Simulation summary

Task: estimate the r2SCAN result for Zn substituting for Al at the Σ3 (112)[1-10] symmetric tilt grain boundary in CsCl-type RuAl (substituting for Al 1.4 Å from the boundary plane, one solute atom per 0.87 nm²) (remark: not checked against measurements; the host has moments that may be an artifact).
Answer: E_seg vs. substitutional solute in bulk RuAl (E_seg < 0: segregation favored) -0.29 eV